Simulation summary

clean W(110), reaction HfCp(NMe2)3 → C11H22HfN3* + H* (by C-H scission; HfCp(NMe2)3 = (cyclopentadienyl)tris(dimethylamido)hafnium) at a full inhibitor layer of iodoethane (bound by EtI → C2H4* + I* + ½ H2; 2.7 per nm²), less one molecule per cell,, 1.48 nm² periodic slab model by optB88-vdW//r²SCAN+rVV10 (remark: not checked against measurements; an unconfirmed saddle; the inhibitors move aside, over an unknown barrier; the reference layer relaxed to a lower form) => transition-state energy relative to the separated reactants -0.43 eV, activation barrier from the adsorbed state 0.77 eV, ΔETS, inhibited minus uninhibited surface, each at its best site 2.09 eV